Computed values

SrZnMn(PO4)2 (space group P-1) | r2SCAN+U | E_f -2.64 eV per atom